DFT results

compound & space group & measured & theory & result \\
\hline
cubic NiP2 & Pa-3 & NiP2 (C2/c): formation enthalpy = -129.3 kJ/mol (298 K, relative to white phosphorus) & r2SCAN & enthalpy of formation -0.4 eV atom⁻¹ \\
Bi3SbTe6 & P21/m & - & r2SCAN+rVV10 & B$_0$ 26 GPa \\
SnAg$_6$Co & #59 & - & r2SCAN & theoretical density 9.66 g/cc; E$_{compound}$ − E$_{competing}$ phases 34 meV per atom; atomisation energy per atom 3.12 eV atom⁻¹; total density of states (TDOS) at E$_F$ 0.38 per eV per atom \\
AlVO(BO3) & Pnma & - & PBEsol+DMFT at 600 K, paramagnetic & largest instantaneous local magnetic moment along one axis from DMFT 3.00 μ_B; largest screened local moment along one axis from paramagnetic DMFT 2.92 μ_B; PM-phase electronic gap within DMFT 2.1 eV \\
AgBI$_4$ & #82 & - & the RPA on the volume (on r2SCAN's orbitals) & equilibrium volume V$_0$ within the random phase approximation (RPA) 35.10 Å³/atom \\
CoBiYS$_5$ & #1 & - & r2SCAN+rVV10 & magnetic moment per atom 0.0 μ_B/atom \\
TaYbSr$_2$O$_6$ & #14 & - & HSE06 & computed direct band gap 5.18 eV \\
LiMo4Co5Ge5 & I-4 & - & r2SCAN+rVV10 & enthalpy of formation -0.2 eV atom⁻¹ \\